trigonal LaYZn2Ga2 (P3m1) was studied in r2SCAN, where its elastic shear modulus equals 54.1 GPa, its Young's modulus of elasticity equals 130 GPa, its negative ratio of transverse to axial strain equals 0.20, its density equals 6.39 g/cc, its bulk modulus equals 72.2 GPa and its A^U equals 0.36.

orthorhombic Ag$_2$Au$_3$In (No. 65) was studied in r2SCAN, where its elastic shear modulus equals 17.2 GPa, its Young's modulus of elasticity equals 49.1 GPa, its negative ratio of transverse to axial strain equals 0.43, its density equals 14.1 g/cc, its bulk modulus equals 115 GPa and its A^U equals 3.4.